Calculated properties

With PBEsol on HSE06 geometries, we obtain for gallium-site silver in alpha-gallium(III) nitride (charge +1, spin 3/2, about C3v symmetry, nucleus: Ga with 4 N at 1.93 to 1.95 Å, 3.24 Å from the atom with the most spin, mean of 6 alike) (remark: the isotropic part lacks core polarization) a ⁶⁹Ga isotropic hyperfine coupling of -17.3 MHz and a Ga-69 dipolar hyperfine constant A_dip (A∥ = A_iso + 2A_dip) of 0.90 MHz.
With r²SCAN on HSE06 geometries, we obtain for Cd on Ga's site in β-Ga2O3 (C2/m) (charge 0, spin 1/2, on the Ga site with 6 O at a mean 2.00 Å, about C1 symmetry, nucleus: Ga with 4 O at 1.82 to 1.88 Å, 1.88 Å from the atom with the most spin) (remark: the isotropic part lacks core polarization; in a test radical the isotropic part was over 25% off the all-electron value) a ⁶⁹Ga isotropic hyperfine coupling of -54.5 MHz and a Ga-69 dipolar hyperfine constant A_dip (A∥ = A_iso + 2A_dip) of 1.43 MHz.